Computed values

| formula | functional | radiative lifetime [ns] |
|---|---|---|
| C_B(-1,-1) C_B(0,0) C_B(1,0) C_B(1,1) C_N(-1,-1) C_N(0,0) C_N(1,0) Be_B(0,-1) defect complex in hBN at strain ε = (0%, +1%) | r²SCAN ΔSCF energy and orbital transition dipole, with a fixed refractive index | 1.53 |